When a (10-11)-oriented La₂Pd₆In surface (space group P-3m1) (3.9-Å-thick slab) is calculated with DFT-r2SCAN, the calculated energy gap is 0.00 eV.

When Lu6IrTe2 (space group P-62m) is calculated with MACE-MPA-0 (machine-learned potential) (remark: doubtful: the cell is unstable against strain in DFT), the elastic constant C44 is 40.87 GPa, the polycrystalline Poisson's ratio ν (Hill average) is 0.340, the longitudinal sound velocity vl (polycrystalline) is 3.233 km s⁻¹, the polycrystalline shear wave velocity is 1.590 km s⁻¹ and the θD from the mean sound velocity is 180.3 K.

We ran DFT-r2SCAN on ordered Mg₀.₂Cd₀.₂Zn₀.₆Te (space group Imm2) and found that its V/N is 30.9 Å3/atom.

When Ge on the Sn site (GeSn) (12-fold site) in Mn₃Sn₂Se₂ (space group R-3m) (on 1 of 8 sublattice sites) is calculated with MACE-MPA-0 (machine-learned potential), the ΔE_sub is 0.45 eV.